Calculations on an O atom (in C11H20O2; bonded to C, and to Si of the surface; accepting an H bond from O) of reacted 2,2,6,6-tetramethyl-3,5-heptanedione (enol) (turned into C12H23O2 (with CH3 from the slab, on Si)) on a-SiO2 (4.1 Si-CH3/nm²) (adsorbate coverage of 0.34 per nm²) with r2SCAN on r2SCAN+rVV10 geometries (remark: one small patch, and a learned potential made the glass; other products may be lower) yield a ground-state q_Bader(O) of -1.42 e, a Bader charge of O with the core hole (hole charge included) of -0.81 e and a change in adsorbate Bader electron population from the ground state to the core-hole state (overestimates electron transfer) of 0.28.